DFT results

the LaCu2(0001)/Bi2O3(010) interface was studied in r2SCAN+rVV10, where its closest atomic contact across the interface equals 2.26 Å and its interface dipole potential equals -0.50 eV. the V3Sb(100)/HfO2(001) (Pbca) interface was studied in r2SCAN+rVV10, where its closest atomic contact across the interface equals 1.93 Å and its interface dipole potential equals -1.38 eV. Within r2SCAN+rVV10, the PdAs2(100)/cubic GeTe(100) interface is found to have a closest atomic contact across the interface of 2.52 Å and an interface dipole potential of 0.69 eV. the Cu3Al(021)/InSe(0001) (P-6m2) interface was studied in r2SCAN+rVV10, where its closest atomic contact across the interface equals 2.56 Å and its interface dipole potential equals 0.26 eV. Within r2SCAN+rVV10, the Ti2AlN(0001)/Ba4As2O(101) interface is found to have a closest atomic contact across the interface of 2.60 Å and an interface dipole potential of 3.55 eV. Within r2SCAN+rVV10, P4/mmm CoPt(100) on P4mm PbTiO3(100) is found to have a closest atomic contact across the interface of 1.93 Å and an interface dipole potential of 0.69 eV. the Nb4N5(001)/BaHI(001) interface was studied in r2SCAN+rVV10, where its closest atomic contact across the interface equals 3.23 Å and its interface dipole potential equals -0.01 eV. Within r2SCAN+rVV10, the MnPd(110)/ZrS3(001) interface is found to have a closest atomic contact across the interface of 2.43 Å and an interface dipole potential of -0.53 eV. Within r2SCAN+rVV10, Fm-3m TiN(100) on I4/mcm KN3(001) is found to have a closest atomic contact across the interface of 2.44 Å and an interface dipole potential of 0.35 eV. Within r2SCAN+rVV10, I4/mmm TiAl3(101) on I-42m Zr3GeO8(101) is found to have a closest atomic contact across the interface of 1.79 Å and an interface dipole potential of 1.83 eV. Within r2SCAN+rVV10, the Mg3Sb2(0001)/cubic C(111) interface is found to have a closest atomic contact across the interface of 2.15 Å. Within r2SCAN+rVV10, the Ag2F(01-11)/SmSI(0001) interface is found to have a closest atomic contact across the interface of 3.08 Å and an interface dipole potential of 0.67 eV.